First-principles data

crystal & symmetry & system & theory & remark & result \\
\hline
FeCo$_{3}$ & #164 & - & PBEsol+DMFT & - & maximum dynamically screened moment of a d shell in the paramagnetic state 0.637 μB; maximum equal-time d-shell moment 1.892 μB; ratio of the quasiparticle effective mass to the band mass 1.879 \\
Pt$_{5}$PdCo$_{6}$ & #71 & - & PBEsol+DMFT & - & maximum dynamically screened moment of a d shell in the paramagnetic state 1.533 μB; maximum equal-time d-shell moment 1.890 μB; ratio of the quasiparticle effective mass to the band mass 3.725 \\
2H-WSe2 & P63/mmc & Co substituting for W, 1 in 8 & PBEsol+DMFT & - & maximum dynamically screened moment of a d shell in the paramagnetic state 0.563 μB; maximum equal-time d-shell moment 1.563 μB \\
Ta$_{2}$CrMo$_{2}$Fe & #12 & - & PBEsol+DMFT & - & maximum dynamically screened moment of a d shell in the paramagnetic state 0.892 μB; maximum equal-time d-shell moment 2.000 μB; ratio of the quasiparticle effective mass to the band mass 1.448 \\
Fe2CoPt3 & P4/mmm & Ni substituting for Fe (site 2 of 2), 25% Ni & PBEsol+DMFT & - & maximum dynamically screened moment of a d shell in the paramagnetic state 2.694 μB; maximum equal-time d-shell moment 2.899 μB \\
Pt$_{3}$Au$_{2}$ & - & slab cut parallel to the (0001) plane, about 12 Å thick ({111} on the underlying cubic axes), with Pd for the outermost Pt & PBEsol+DMFT & - & maximum dynamically screened moment of a d shell in the paramagnetic state 0.070 μB; maximum equal-time d-shell moment 0.620 μB; ratio of the quasiparticle effective mass to the band mass 1.072 \\
MoMnAs & F-43m & - & PBEsol+DMFT & - & maximum dynamically screened moment of a d shell in the paramagnetic state 0.099 μB; maximum equal-time d-shell moment 1.881 μB; ratio of the quasiparticle effective mass to the band mass 1.257 \\
La2FeIr4Ge3 & P-4m2 & - & PBEsol+DMFT & not the ground state & maximum dynamically screened moment of a d shell in the paramagnetic state 2.333 μB; maximum equal-time d-shell moment 2.634 μB \\
Na$_{2}$NiSnO$_{4}$ & #10 & - & PBEsol+DMFT & - & maximum dynamically screened moment of a d shell in the paramagnetic state 1.889 μB; maximum equal-time d-shell moment 1.919 μB \\
Mg2Hf2Ti & I4/mmm & neutral Hf vacancy, 25-atom cell & PBEsol+DMFT & - & maximum dynamically screened moment of a d shell in the paramagnetic state 0.126 μB; maximum equal-time d-shell moment 1.633 μB \\
Li$_{2}$MnTeO$_{6}$ & #146 & substitutional vanadium impurity at the Te site, 1 in 4 & PBEsol+DMFT & - & maximum dynamically screened moment of a d shell in the paramagnetic state 2.952 μB; maximum equal-time d-shell moment 3.154 μB \\
MnCoO$_{4}$ & #12 & 2D slab, 2 layers & PBEsol+DMFT & - & maximum dynamically screened moment of a d shell in the paramagnetic state 2.911 μB; maximum equal-time d-shell moment 3.133 μB \\
Ba$_{4}$Fe$_{3}$PbO$_{12}$ & #229 & substitutional Sr impurity at the Ba site, 1 in 8 & PBEsol+DMFT & - & maximum dynamically screened moment of a d shell in the paramagnetic state 3.795 μB; maximum equal-time d-shell moment 3.951 μB \\
NiGeP$_{3}$ & #9 & (010) facet, 10.6 Å film & PBEsol+DMFT & - & maximum dynamically screened moment of a d shell in the paramagnetic state 0.050 μB; maximum equal-time d-shell moment 1.020 μB; ratio of the quasiparticle effective mass to the band mass 1.098 \\
Ta$_{2}$Cr$_{3}$Fe & #166 & - & PBEsol+DMFT & - & maximum dynamically screened moment of a d shell in the paramagnetic state 0.656 μB; maximum equal-time d-shell moment 1.965 μB; ratio of the quasiparticle effective mass to the band mass 1.376 \\
manganese(II) fluorosulfate & #147 & - & PBEsol+DMFT & - & maximum dynamically screened moment of a d shell in the paramagnetic state 4.861 μB; maximum equal-time d-shell moment 4.875 μB \\
TiHfZr$_{7}$ & #187 & - & PBEsol+DMFT & - & maximum dynamically screened moment of a d shell in the paramagnetic state 0.243 μB; maximum equal-time d-shell moment 1.626 μB; ratio of the quasiparticle effective mass to the band mass 1.063 \\
Mg2SiO4 & P-3m1 & Pd substituting for Si, 1 in 6 & PBEsol+DMFT & - & maximum dynamically screened moment of a d shell in the paramagnetic state 0.000 μB; maximum equal-time d-shell moment 1.105 μB \\
Sr$_{2}$Mn$_{3}$As$_{2}$O$_{2}$ & #12 & substitutional P impurity at the As site, 1 in 8 & PBEsol+DMFT & - & maximum dynamically screened moment of a d shell in the paramagnetic state 4.625 μB; maximum equal-time d-shell moment 4.663 μB \\
CoCuAl$_{2}$ & #225 & (110) facet, 8.2 Å film & PBEsol+DMFT & - & maximum dynamically screened moment of a d shell in the paramagnetic state 0.286 μB; maximum equal-time d-shell moment 1.361 μB; ratio of the quasiparticle effective mass to the band mass 1.393 \\
Cr$_{2}$FeRhN & #123 & - & PBEsol+DMFT & - & maximum dynamically screened moment of a d shell in the paramagnetic state 0.780 μB; maximum equal-time d-shell moment 2.194 μB \\
Ti$_{2}$VO$_{6}$ & #58 & (100) facet, 4.7 Å film & PBEsol+DMFT & - & maximum dynamically screened moment of a d shell in the paramagnetic state 0.898 μB; maximum equal-time d-shell moment 1.566 μB \\
GaAlNP & Pmn21 & Mn substituting for Al, 12.5% Mn & PBEsol+DMFT & - & maximum dynamically screened moment of a d shell in the paramagnetic state 4.073 μB; maximum equal-time d-shell moment 4.192 μB \\
PbFe$_{2}$P$_{4}$O$_{14}$ & #2 & neutral Pb-on-Fe antisite defect (site 2 of 2), 42-atom cell & PBEsol+DMFT & not the ground state & maximum dynamically screened moment of a d shell in the paramagnetic state 4.749 μB; maximum equal-time d-shell moment 4.772 μB \\
FePtNi$_{2}$ & #123 & - & PBEsol+DMFT & - & maximum dynamically screened moment of a d shell in the paramagnetic state 2.654 μB; maximum equal-time d-shell moment 2.848 μB \\
MnFe$_{5}$Ni & #160 & - & PBEsol+DMFT & - & maximum dynamically screened moment of a d shell in the paramagnetic state 2.284 μB; maximum equal-time d-shell moment 2.933 μB \\
ZrCo4Au & F-43m & Ir substituting for Co, 1 in 16 & PBEsol+DMFT & - & maximum dynamically screened moment of a d shell in the paramagnetic state 0.748 μB; maximum equal-time d-shell moment 1.576 μB \\
Pd$_{5}$Cu$_{2}$Sb & #139 & - & PBEsol+DMFT & - & maximum dynamically screened moment of a d shell in the paramagnetic state 0.021 μB; maximum equal-time d-shell moment 0.664 μB; ratio of the quasiparticle effective mass to the band mass 1.028 \\
Ni$_{2}$H & #164 & neutral H vacancy, 27-atom cell & PBEsol+DMFT & - & maximum dynamically screened moment of a d shell in the paramagnetic state 0.267 μB; maximum equal-time d-shell moment 1.027 μB \\
NiS2 & P21/c & - & PBEsol+DMFT & - & maximum dynamically screened moment of a d shell in the paramagnetic state 0.092 μB; maximum equal-time d-shell moment 0.997 μB; ratio of the quasiparticle effective mass to the band mass 1.306 \\
zinc silicate-V & - & substitutional Ni impurity at the Si site, 1 in 4 & PBEsol+DMFT & - & maximum dynamically screened moment of a d shell in the paramagnetic state 2.555 μB; maximum equal-time d-shell moment 2.651 μB \\
HfFe5B2 & Immm & - & PBEsol+DMFT & - & maximum dynamically screened moment of a d shell in the paramagnetic state 1.452 μB; maximum equal-time d-shell moment 2.161 μB \\